At the RPBE//r²SCAN+rVV10 level, the etch step (*Ge)2SiF2 → the surface without it + SiF2(g) (SiF2 leaving; once the site has reacted with 1 F2; Ge in place of two of the site's Si neighbours) on Si(100)-(2×1), with one F on each dimer atom (1.18 nm² cell) (remark: not checked against measurements) shows a reaction energy excluding product desorption of 1.62 eV. At the rev-vdW-DF2 level, the reaction tmm* → CH2C(CH)CH2* + H* on Ru/Si-terminated CsCl-type RuSi(110) (tmm: trimethylenemethane) (remark: not checked against measurements) shows a reaction energy for separately adsorbed reactants and products of 0.55 eV. At the RPBE//r²SCAN+rVV10 level, the etch step *Hf + *OH + HI(g) → *Hf-I + H2O(g) (HI turning OH into H2O) on a-HfO2 with 6.7 OH/nm² (1.19 nm² cell) (remark: not checked against measurements; one patch of a glass that a learned potential made) shows a reaction energy at infinite separation of both reactants and products of -0.32 eV, a reaction energy from the separated reactants to the separated products, at the best site found of -0.56 eV, a reaction energy before product desorption, relative to the separated reactants of -0.48 eV and a desorption energy (E_des) of the gas-phase product of 0.16 eV. At the r²SCAN+rVV10//rev-vdW-DF2 level, the reaction NH3* + I* → NH2* + HI* on Si-terminated NiSi2(111) (remark: not checked against measurements) shows a reaction energy for separately adsorbed reactants and products of 1.28 eV. According to rev-vdW-DF2, the conversion of adsorbed cyclopentadiene to surface-bound cyclopentadienyl and atomic hydrogen on the Al/Rh-terminated (110) face of RhAl (remark: not checked against measurements) has a reaction energy for separately adsorbed reactants and products of 0.06 eV. According to rev-vdW-DF2//r²SCAN+rVV10, the reaction HfCl4 → HfCl3* + Cl* (opening one of the surface's Si-N bonds) on a-Si3N4 with 4.3 F/nm² and 4.3 NH/nm² (1.16 nm² cell) (remark: not checked against measurements; its edge-sharing tetrahedra may be unusually reactive; one patch of a glass that a learned potential made; the slab has a lower form) has a ΔE_rxn (separated reactants → adsorbed products) of -0.31 eV. According to r²SCAN+rVV10//rev-vdW-DF2, N2H4* → NH2NH* + H* on the Mo/N-terminated β-Mo2N(001) surface (remark: not checked against measurements) has a reaction energy for separately adsorbed reactants and products of -0.67 eV. According to optB88-vdW//rev-vdW-DF2, the surface reaction H2* + O* → OH* + H* on the Ru(0001) surface (remark: not checked against measurements) has a reaction energy for separately adsorbed reactants and products of 0.03 eV.